Simulation summary

r2SCAN+rVV10 run on α-cristobalite SiO2(101) with 4.9 single silanols per nm², band of the O-H stretch of weakly hydrogen-bonded OH bonded to Si (the lower in wavenumber of 2 such; one mode per cell) at the reacting site before the step O-SiMe3* + AlMe2(OiPr) → O-AlMe(OiPr)* + SiMe4 (earlier: SiMe3(NMe2) binds at O-H and loses NMe2 as HNMe2), 1.6 nm² cell (remark: such values missed their lab check in r2SCAN+rVV10) finished: harmonic vibrational frequency = 3695 cm⁻¹, ω_harm (D in place of H) = 2691 cm⁻¹
PBEsol run on clean Ru(0001), band of the antisymmetric C-H stretch of CH3 bonded to N (the 2nd highest in wavenumber of 3 such; 7 modes per cell) at the reacting site after the step Ta(NMe2)5 → Ta(NMe2)4* + NMe2*, 1.0 nm² surface cell (remark: such values missed their lab check in r2SCAN+rVV10; another conformer than in r2SCAN+rVV10; the product may have lower forms) finished: intensity-weighted band center in the harmonic approximation = 2921 cm⁻¹
PBEsol run on otherwise hydrogen-terminated Si(110) surface, band of the rock of PH2 bonded to Ge (one mode per cell) at the reacting site after the step PH3(g) → PH2* + H* (at two bonded surface atoms (bare Ge and bare Ge)), 1.3 nm² surface cell (remark: the product may have lower forms) finished: harmonic vibrational frequency = 648 cm⁻¹
PBEsol run on clean Mo(110), band of the rock of CH3 bonded to Ga (the higher in wavenumber of 2 such; one mode per cell) at the reacting site after the step GaMe3 → GaMe2* + Me*, 1.1 nm² surface cell (remark: such values missed their lab check in r2SCAN+rVV10; the product may have lower forms) finished: harmonic vibrational frequency = 730 cm⁻¹
rev-vdW-DF2 run on hydroxylated monoclinic HfO₂(1̄11) slab carrying 2.3 bridging and 2.3 terminal OH groups per square nanometer, band of the torsion of OH bonded to Hf (mixed with the motion of the slab's own bonds; one mode per cell) at the reacting site before the step O-H* + TaCl5 → O-TaCl4* + HCl, 1.3 nm² surface cell (remark: such values missed their lab check in r2SCAN+rVV10; less sure, as it couples to atoms that were held) finished: harmonic vibrational frequency = 544 cm⁻¹
RPBE at r2SCAN's lattice run on ZnO, nitrogen-vacancy pair (N(O)–V(Zn)), charge -2, Cs symmetry, local vibrational mode: the 2nd highest of 3, mainly a stretch of Zn-N (remark: its lab check passed, but had no case like this) finished: harmonic frequency = 641 cm⁻¹
rev-vdW-DF2 run on hydroxyl-covered monoclinic ZrO₂(1̄11) with 4.5 bridged OH groups per nm², band of the bend of OH bonded to Hf and Zr (mixed with the Hf-O stretch of O bonded to Hf and Zr; bend of OH bonded to Zr; the 2nd highest in wavenumber of 3 such; one mode per cell) at the reacting site after the step O-HfCl3* + H2O → O-HfCl2(OH)* + HCl (earlier: HfCl4 binds at O-H and loses Cl as HCl), 1.3 nm² surface cell (remark: such values missed their lab check in r2SCAN+rVV10; the product may have lower forms) finished: harmonic vibrational frequency = 720 cm⁻¹
PBEsol run on OH-terminated α-Al₂O₃(11̄02) with 4.1 terminal OH nm⁻² and 4.1 bridging OH nm⁻², band of the umbrella of CH3 bonded to Si (3 modes per cell) at the reacting site after the step O-H* + SiMe3(NMe2) → O-SiMe3* + HNMe2, 1.2 nm² surface cell (remark: such values missed their lab check in r2SCAN+rVV10; the product may have lower forms) finished: intensity-weighted band center in the harmonic approximation = 1200 cm⁻¹